First-principles data

Compound & Symmetry & Theory & Theoretical E_g [eV] \\
\hline
C13H9BrN2O2Te & P21/c & HISS+SOC & 2.3 \\